| Compound | Space group | System | Method | Remark | Result |
|---|---|---|---|---|---|
| the reaction Ru(dmbd)(CO)2* → Ru(dmbd)(CO)* + CO* on Ru(10-15) | - | dmbd: 2,3-dimethylbutadiene | r2SCAN+rVV10//rev-vdW-DF2 | the same calculation in rev-vdW-DF2 missed its lab check; a bond is so stretched that an adsorbate may be little more than its pieces; the barrier may be far too high, as the path may not begin at the reactant's lowest pose; the path may not begin at the reactant's pose | activation barrier from the adsorbed reactant 0.55 eV |
| a-HfO₂ on a-InGaZnO₄ | - | mean line of the regular Ga atoms inside the amorphous InGaZnO4 in a stack | PBEsol ΔSCF on HSE06 geometries | one small model of the interface | difference of the Ga 2p binding energy from that of gaseous GaCl3 (the solid's counted from the valence band maximum of amorphous InGaZnO4, and the gas's from the vacuum level) -10.19 eV |
| surface dissociation step SiClCH₃* + * → SiCH₃* + Cl* on Co/Si-terminated CoSi(100) | - | - | harmonic transition-state theory on rev-vdW-DF2 | this method missed its lab check on barriers | log10 of the forward rate constant in s⁻¹ (200 °C) 11.2; log10 of the forward rate constant in s⁻¹ (300 °C) 11.4; log10 of the forward rate constant in s⁻¹ (400 °C) 11.6; log10 of the backward rate constant in s⁻¹ (300 °C, per site at unit coverages) 12.2 |
| bare (-111)-oriented monoclinic HfO₂ surface | - | one impact of a neutral 5 eV O atom, incidence: normal, impact parameters: 0.80 Å (O, 1.2 Å deep) and 1.59 Å (Hf, 1.2 Å deep), slab temperature: 0 K, depth origin: topmost host atom, positive downward | r2SCAN molecular dynamics | the total energy wasn't well conserved; one trajectory, not a mean | kinetic energy of the projectile (at 1.2 fs) 5.08 eV; kinetic energy of the projectile (at 9.2 fs) 5.20 eV; kinetic energy of the projectile (at 17.1 fs) 5.40 eV; kinetic energy of the projectile (at 24.8 fs) 5.48 eV; kinetic energy of the projectile (at 32.8 fs) 5.16 eV; kinetic energy of the projectile (at 40.7 fs) 1.04 eV |
| gas-phase reaction Ga(NMe2)3 → GaH(NMe2)2 + MeN=CH2 | - | - | transition-state theory on r2SCAN-D4//PBE0-D3(BJ) | not checked against measurements | log10 of the high-pressure rate constant in s⁻¹ (200 °C) -5.8; log10 of the high-pressure rate constant in s⁻¹ (300 °C) -2.4; log10 of the high-pressure rate constant in s⁻¹ (400 °C) 0.0 |
| TaN | P-62m | interstitial F, most stable site, F next to 4 Ta and 6 N, F taken from HF with release of H2 | PBEsol on rescaled r2SCAN geometries | not checked against measurements | solution energy (without zero-point energy) 2.02 eV; solution energy (with zero-point energy from r2SCAN) 2.00 eV |
| hydroxylated (-111) face of monoclinic-phase ZrO₂ bearing 4.5 bridging OH groups per square nanometer | - | C atom (bonded to 3 H and C) of intact adsorbed EtSH, adsorption density 0.75 nm⁻² | r2SCAN ΔSCF on r2SCAN+rVV10 geometries | its lab check passed, but had no case like this; at best metastable, as a reacted form is lower | core-level C 1s binding energy (from the vacuum level of the adsorbate-free surface, calibrated to one measured line) 290.08 eV |
| Si₂N₂O | - | primary knock-on oxygen atom, sinoite-type, a > b > c, coordinated by 2 Si, 200-atom cell, T = 0 K, initial velocity along [0.34 -0.12 -1], 70° from a bond vector toward a neighbor, aimed to miss the N atom 3.4 Å ahead by 0.9 Å, one run at a recoil energy of 10.9 eV | r2SCAN molecular dynamics | - | closest O-Si approach in the cell 1.54 Å; closest Si-Si approach in the cell 2.45 Å |
| gas-phase ligand-exchange intermediate (reactants AlF₃ + AlI₃, products AlF₂I + AlFI₂) | - | on the singlet surface, new bonds made with the old ones still present | PBE0-D3(BJ)//ωB97X-D3(BJ) | not checked against measurements | enthalpy at 298 K relative to the separated reactants -152.5 kJ/mol |
| trimethylindium adsorbed on clean Cu₂O(111) | - | associative (non-dissociative) adsorption at 0.81 nm⁻² | RPBE-D3//r2SCAN+rVV10 | not checked against measurements; partly dissociated, with a bond stretched by over 18%; the surface is metastable, as it has a lower form | adsorption energy (negative if bound) -2.13 eV |
| amorphous Si₄₄N₆₂H₂₆ (a model of SiN:H at 20 at.% H concentration) | - | one H2 molecule, one cell, at the bottleneck, ring composition Si10N10, d(center–nearest atom, pristine glass) = 1.52 Å, contact d_min = 1.73 Å (H···H) | PBE0-D3(BJ) on r2SCAN+rVV10 geometries | not checked against measurements; the glass is a bond-switching model | barrier to permeation (highest point of the easiest path through the glass, relative to the free gas) 0.49 eV; barrier to diffusion (highest point of the easiest path through the glass, relative to the lowest site) 0.62 eV |
| Ti at the Σ3 (111)[1-10] symmetric tilt grain boundary in fcc Ir | - | one solute atom per 0.77 nm² | RPBE | the same calculation in r2SCAN missed its lab check | segregation energy from a substitutional site in bulk Ir (negative if bound) (most stable site) -0.12 eV |